Calculated properties

* monoclinic Ta-Ti-Nb-Pt compound Ta2TiNb3Pt2 (space group No. 5): DFT (LDA) (remark: doubtful: it includes the strain energy of another functional's geometry) energy of mixing from Ta3Nb3Pt2 and Ti3Nb3Pt2 in the R32 structure -9.861 meV/atom